Computed values

r²SCAN+rVV10 gives wurtzite GaN with Mg on 8.33% of the cation sites and Zr on 8.33% of the cation sites ((0001) film at +2% biaxial strain, one quasi-random Ga40Mg4Zr4N48 cell, uniform polarization reversal through the layered hexagonal structure) an average anion displacement relative to the cations of 1.153 Å and an average dynamical charge per anion along the switching path of -3.06 e.
r²SCAN+rVV10 predicts that polar orthorhombic (Pca21) ZrO2 with Ge on 6.25% of the cation sites and Sn on 6.25% of the cation sites (stress-free, one quasi-random Zr28Ge2Sn2O64 cell, uniform polarization reversal with oxygen crossing the cation planes, through Pbcm) has an average anion displacement relative to the cations of 0.853 Å and an average dynamical charge per anion along the switching path of -2.03 e.
r²SCAN+rVV10 predicts that polar orthorhombic (Pca21) HfO2 with Y on 6.25% of the cation sites and compensating vacancies on 1.56% of the O sites ((111) film at 0% biaxial strain, one quasi-random Hf30Y2O63 cell, uniform polarization reversal through the tetragonal structure) has an average anion displacement relative to the cations of 0.535 Å and an average dynamical charge per anion along the switching path of -1.95 e.
r²SCAN+rVV10 gives non-centrosymmetric orthorhombic Pca21 Hf₀.₅Zr₀.₅O₂ with S on 1.56% of the anion positions (stress-free, single Hf₁₆Zr₁₆O₆₃S special quasirandom structure, collective polarization reversal through the nonpolar tetragonal intermediate) an average anion displacement relative to the cations of 0.604 Å and an average dynamical charge per anion along the switching path of -1.95 e.
r²SCAN+rVV10 gives polar orthorhombic (Pca21) ZrO₂ with Sr on 6.25% of the cation sites and W on 6.25% of the cation sites (stress-free, single Zr₂₈Sr₂W₂O₆₄ special quasirandom structure, collective polarization reversal through the nonpolar tetragonal intermediate) an average anion displacement relative to the cations of 0.548 Å and an average dynamical charge per anion along the switching path of -1.98 e.
r²SCAN+rVV10 gives HfO₂:Y (Pca2₁, 12.5% cation-site substitution, 3.12% of O sites vacant for charge balance) ((001) film, +2% biaxial strain, Hf₂₈Y₄O₆₂ SQS cell, homogeneous polarization switching with polar and spacer layers interchanged) an average anion displacement relative to the cations of 0.465 Å and an average dynamical charge per anion along the switching path of -1.88 e.
r²SCAN+rVV10 gives HfO₂:Li (Pca2₁, 6.25% cation-site substitution, 4.69% of O sites vacant for charge balance) (stress-free, one Hf₃₀Li₂O₆₁ SQS, homogeneous ferroelectric reversal, oxygen shifting across the cation planes via the Pbcm phase) an average anion displacement relative to the cations of 0.793 Å and an average dynamical charge per anion along the switching path of -1.91 e.
r²SCAN+rVV10 predicts that polar orthorhombic (Pca21) HfO₂ with N on 1.56% of the anion sites and H on 1.56% of the anion sites (polarization flipped uniformly in a stress-free Hf₃₂O₆₂NH cell, polar layers and nonpolar spacers trading roles) has an average anion displacement relative to the cations of 0.571 Å and an average dynamical charge per anion along the switching path of -1.95 e.
r²SCAN+rVV10 gives polar orthorhombic (Pca21) Hf0.5Zr0.5O2 with Sr on 3.12% of the cation sites and compensating vacancies on 1.56% of the O sites ((001) film at -3% biaxial strain, one quasi-random Zr16Hf15SrO63 cell, uniform polarization reversal with the polar and spacer layers swapping roles) an average anion displacement relative to the cations of 0.579 Å and an average dynamical charge per anion along the switching path of -2.07 e.
r²SCAN+rVV10 gives polar orthorhombic (Pca21) Hf0.5Zr0.5O2 ((101) film at 0% biaxial strain, one quasi-random Hf16Zr16O64 cell, uniform polarization reversal with the polar and spacer layers swapping roles) an average anion displacement relative to the cations of 0.575 Å and an average dynamical charge per anion along the switching path of -1.96 e.
r²SCAN+rVV10 gives polar orthorhombic (Pca21) HfO₂ with La on 6.25% of the cation sites and V on 6.25% of the cation sites (stress-free, one Hf₂₈La₂V₂O₆₄ SQS, homogeneous ferroelectric reversal, oxygen shifting across the cation planes via the Pbcm phase) an average anion displacement relative to the cations of 0.807 Å and an average dynamical charge per anion along the switching path of -2.05 e.
r²SCAN+rVV10 gives polar orthorhombic (Pca21) HfO₂ with La on 3.12% of the cation sites and V on 3.12% of the cation sites (stress-free, single Hf₃₀LaVO₆₄ special quasirandom structure, collective polarization reversal through the nonpolar tetragonal intermediate) (remark: the tetragonal structure is distorted) an average anion displacement relative to the cations of 0.530 Å and an average dynamical charge per anion along the switching path of -1.93 e.